| crystal | space group | system | theory | remark | result | experiment |
|---|---|---|---|---|---|---|
| (10-11)-oriented B12ClCs3H12 surface | R-3m | top layer a half-occupied layer of Cs2Cl, then H, from the bulk band edges | r²SCAN | - | ionization energy 5.81 eV | - |
| (1 0 1)-oriented hexaindium heptasulfide surface | P21/m | top layer a half-occupied layer of In, then S, from the bulk band edges | r²SCAN | - | conduction band minimum below the vacuum level 4.58 eV | - |
| (1 1 0)-oriented L12 Rh3Zr surface | - | top layer a half-occupied layer of Rh, then ZrRh | r²SCAN | - | direction-averaged surface stress (tensile positive) 1.8 N/m | - |
| (0 0 1)-oriented CuNdO8W2 surface | P-1 | top layer a half-occupied layer of Cu, then O | r²SCAN | - | change in distance of the outermost Cu atoms from the slab midplane on relaxation -0.54 angstrom | - |
| (0 0 1)-oriented cristobalite-type germanium dioxide surface | P41212 | top layer O, then Ge, from the bulk band edges | r²SCAN | - | conduction band minimum below the vacuum level 5.92 eV | - |
| sulvanite (Cu3S4V) | - | - | r²SCAN | - | energy above hull (E_hull) 0.0 meV per atom; E_coh 4.24 eV per atom; density ρ 3.95 g cm⁻³ | density 4 g/cm³ (sulvanite, specific gravity, natural mineral) |
| (0001)-oriented NbS4Sn2Ta surface | P-6m2 | top layer S, then Ta | r²SCAN | - | vacuum work function 5.87 eV | - |
| Mg2S3Zn | Cc | H_{i} defect, defect formation energy minimized over growth conditions | r²SCAN with HSE06 band edges | - | defect formation energy at mid-gap 1.86 eV | - |
| O8SiZr3 | I-42m | F_{O} defect, on the 8i (0.19, 0.19, 0.16) site | r²SCAN with HSE06 band edges | further charges may be stable | zero-phonon line energy E_ZPL for capture of a hole by the defect with charge 0 4.80 eV; Franck-Condon shift d_FC for capture of a hole by a center of charge 0 0.84 eV; mean phonon energy E_ph for capture of a hole by the 0 charge state 77 meV; lower bound on the Huang–Rhys factor S for hole capture in charge state 0 11.0; ΔE_b (classical, nonradiative hole capture, q = 0) 4.67 eV; peak photon energy emitted if hole capture by the 0 charge state is radiative 3.96 eV | - |
| (1 0 1)-oriented Ba11In6O3 surface | I4/mcm | top layer a half-occupied layer of Ba, then Ba and Ba | r²SCAN | - | vacuum work function 2.29 eV | - |
| (0 1 0)-oriented Ba3LiO9Ru2 surface | Cmcm | top layer Ba, then a half-occupied layer of Li2O2 and 4 O | r²SCAN | - | direction-averaged surface stress (tensile positive) 0.5 N/m | - |
| CrH2 | I4/mmm | (100) surface, ending in CrH2 over CrH2 | r²SCAN | - | vacuum work function 3.70 eV | - |
| HgMg3Te4 | P-43m | Li_{Hg} defect | r²SCAN+rVV10 with HSE06 band edges | further charges may be stable | unpaired electron count at charge 0 1; unpaired electron count at charge -1 0.00 | - |
| (0 0 1)-oriented Mn2O14P4Si surface | C2/c | top layer O, then O and P, from the bulk band edges | HSE06 | - | ionization energy 8.40 eV | - |
| (0 1 0)-oriented GeHg2O4 surface | Fddd | top layer 2 O, then Hg | r²SCAN | - | change in distance of the outermost O atoms from the slab midplane on relaxation 0.02 angstrom | - |
| YbAg | Pm-3m | (110) surface, ending in YbAg over YbAg | r²SCAN | - | change in distance of the outermost Yb atoms from the slab midplane on relaxation 0.04 angstrom; change in distance of the outermost Ag atoms from the slab midplane on relaxation -0.21 angstrom | - |